Calculated properties

Task: estimate the DFT (r2SCAN) result for diffusion of interstitial beryllium in tetragonal titanium(IV) oxide in I4₁/amd (anatase, doubly positive).
Answer: migration barrier for 3D diffusion 1.24 eV

Q: What does r²SCAN on a learned potential's paths give for aluminum diffusion via vacancies in monoclinic Ti₄W₂Al₃C₃ in C2/c (path: the easiest)?
A: The barrier height for migration is 1.02 eV.

Q: What does hybrid DFT (HSE06) give for Li migration by the vacancy mechanism in BeO in P63mc (wurtzite, on Be's site, paired with a vacancy of Be, charge -3) (remark: The guest and the vacancy have formal charges of one sign, so they may repel, and be kept together only by the definition)?
A: The migration barrier within the (0 0 1) plane is 1.71 eV and the energy at the top of the highest solute-atom jump is 0.86 eV.

Task: estimate the CCSD(T) embedded in RPA+ result for diffusion of interstitial sulfur in boron nitride (zinc-blende, doubly positive, unpaired electrons: 2) (remark: If the spin changes on the way, to 0 unpaired electrons, the barrier in r2SCAN could be as low as 4.10 eV; If the spin changes on the way, to 0 unpaired electrons, the barrier in HSE06 could be as low as 4.08 eV; The program warned of lost_moment; The program warned of embedding_orbital_count_uncertain and lost_moment; this method missed its lab check).
Answer: activation energy for 3D migration 4.85 eV

Q: What does DFT (r2SCAN) give for diffusion of the Cd_Ca-Vac_Ca complex in cubic calcium difluoride in Fm3̄m (fluorite-type, doubly negative)?
A: The migration barrier for 3D diffusion is 2.11 eV and the energy at the top of the highest solute-atom jump is 1.85 eV.

Task: estimate the hybrid DFT (HSE06) result for diffusion of interstitial silicon in lanthanum sesquioxide (hexagonal, net charge 0) (remark: r2SCAN's value in the smaller cell, where this and the later corrections are taken, differs from the larger cell's by 0.21 eV; this method missed its lab check).
Answer: migration energy within the (0 0 1) plane 1.09 eV

Task: estimate the hybrid DFT (HSE06) result for diffusion of interstitial titanium in cubic aluminium arsenide in F4̄3m (zinc-blende, singly positive, unpaired electrons: 3).
Answer: migration barrier for 3D diffusion 1.98 eV

Task: estimate the DFT (r2SCAN) result for diffusion of interstitial vanadium in germanium(IV) oxide (α-quartz, doubly positive, unpaired electrons: 3) (remark: this method missed its lab check).
Answer: migration barrier along [0 0 1] 0.32 eV

Task: estimate the DFT (r2SCAN) result for diffusion of interstitial silver in cubic diindium trioxide in Ia3̄ (bixbyite, singly positive).
Answer: migration barrier for 3D diffusion 1.25 eV

Task: estimate the hybrid DFT (HSE06) result for diffusion of interstitial zirconium in aluminum(III) oxide (corundum, net charge +4) (remark: 2 of the search's elastic bands or relaxations gave no result, which could hide a lower path; r2SCAN's value in the smaller cell, where this and the later corrections are taken, differs from the larger cell's by 0.26 eV; this method missed its lab check).
Answer: activation energy for 3D migration 4.19 eV

Task: estimate the CCSD(T) embedded in RPA+ result for diffusion of interstitial copper in tungsten(IV) selenide (bulk 2H, singly positive) (remark: this method missed its lab check).
Answer: migration energy within the (0 0 1) plane 0.51 eV

Q: What does DFT (r2SCAN) give for diffusion of interstitial ruthenium in orthorhombic yttrium(III) fluoride in Pnma (orthorhombic, singly positive, unpaired electrons: 1)?
A: The migration barrier along [0 1 0] is 1.56 eV and the activation barrier for 3D migration (upper bound) is 2.08 eV.

Q: What does hybrid DFT (HSE06) give for La migration by the interstitial mechanism in C (diamond-cubic, charge +3) (remark: In r2SCAN, with 2 unpaired electrons, a form that isn't compact lies up to 1.6 eV below the one that the barrier counts from; In earlier runs, with structures that HSE06 relaxed itself, its barrier was 2.80 eV, so r2SCAN's may not suit this or the later methods)?
A: The activation energy for 3D migration is 2.35 eV.

Task: estimate the RPA+ on r²SCAN's orbitals result for Hf migration by the interstitial mechanism in Si (diamond-cubic, charge +1, unpaired electrons: 3) (remark: If the spin changes on the way, to 1 unpaired electrons, the barrier in r2SCAN could be as low as 2.18 eV; If the spin changes on the way, to 1 unpaired electrons, the barrier in HSE06 could be as low as 2.21 eV).
Answer: activation energy for 3D migration 2.56 eV

Q: What does CCSD(T) embedded in RPA+ give for diffusion of interstitial gallium in aluminium nitride (wurtzite, singly positive) (remark: this method missed its lab check)?
A: The migration energy within the (0 0 1) plane is 0.38 eV.

Task: estimate the DFT (r2SCAN) result for diffusion of interstitial boron in cubic copper in Fm3̄m (fcc).
Answer: migration barrier for 3D diffusion 0.93 eV